Calculated properties

* atomic Cl adsorbed on TiN(111), with a full layer of O in the places of the next N, coverage of 1.08 × 10¹⁴ cm⁻²: rev-vdW-DF2 (remark: not checked against measurements; an idealized termination; a bond of the surface opens) adsorption energy (negative if bound) -3.36 eV, adsorption energy (against half a free Cl2 molecule) -1.94 eV